Simulation summary

Task: estimate the RPBE result for Ga<sub>2</sub>Al<sub>2</sub>NAs<sub>2</sub>P [Cm, No. 8] (remark: doubtful: it includes the strain energy of another functional's geometry).
Answer: energy relative to the composition-weighted average of Ga<sub>2</sub>Al<sub>2</sub>NP<sub>3</sub> and Ga<sub>2</sub>Al<sub>2</sub>NAs<sub>3</sub> in their Cm forms 23.32 meV atom⁻¹